Q: What does transition-state theory on rev-vdW-DF2//r2SCAN+rVV10 give for the reaction O-H* + O-SnCl3* → (O)2SnCl2* + HCl (later ligand exchange; following O-H* + SnCl4 → O-SnCl3* + HCl; the grafted Sn is bonded to one O and one OH of the surface) on amorphous SiO2 with 4.1 OH per nm² (1.45 nm² cell) (remark: r2SCAN+rVV10 missed its lab check on barriers; one patch of a glass that a learned potential made)?
A: The log10 k (k in s⁻¹) at 100 °C is 2.2, the log10 k (k in s⁻¹) at 200 °C is 4.3, the log10 k (k in s⁻¹) at 300 °C is 5.7 and the log10 k (k in s⁻¹) at 400 °C is 6.6.